DFT results

Compound & Symmetry & Theory & Remark & Result \\
\hline
Ag(111) (Fm-3m) on a LaBO3(101) (Pnma) substrate, fit 3 & - & r2SCAN+rVV10 & this method failed a lab check: work of separation & interface separation energy 0.640 J/m2 \\
Ca4Bi2O(001) (I4/mmm) on a SnO2(100) (P42/mnm) substrate & - & r2SCAN+rVV10 & - & interface separation energy 1.42 J/m2; shortest interfacial contact distance 2.15 Å; interfacial dipole energy -2.30 eV \\
Zn2PN3(100) (Cmc21) on GaN(10-10) (P63mc) & - & r2SCAN+rVV10 with HSE06 band edges & - & band offset VBM(film) − VBM(substrate) 0.148 eV; band offset CBM(film) − CBM(substrate) 1.16 eV \\
F-43m CdS(111)A on R3m Sb2TeSe2(0001) & - & r2SCAN+rVV10 with HSE06 band edges & - & band offset VBM(film) − VBM(substrate) -1.35 eV; band offset CBM(film) − CBM(substrate) 0.261 eV \\
LaTe(100) (Fm-3m) on a Cu(100) (Fm-3m) substrate, fit 3 & - & r2SCAN+rVV10 & - & interface separation energy 1.60 J/m2; shortest interfacial contact distance 2.72 Å; work function difference (film minus the substrate) -1.71 eV \\
Pr2O3(0001) (P-3m1) on TbN(100) (Fm-3m) & - & r2SCAN+rVV10 with HSE06 band edges & 4f levels left out & band offset VBM(film) − VBM(substrate) -2.30 eV; band offset CBM(film) − CBM(substrate) 2.17 eV \\
Au(100) (Fm-3m) on a NaMgAs(001) (P4/nmm) substrate & - & r2SCAN+rVV10 & - & shortest interfacial contact distance 2.52 Å; interfacial dipole energy 3.16 eV \\
Cd4TeS3 & R3m, #160 & hybrid DFT (HSE06) & - & theoretical smallest valence-to-conduction band separation at the same k-point 0.66 eV; theoretical band gap including spin-orbit coupling 0.35 eV \\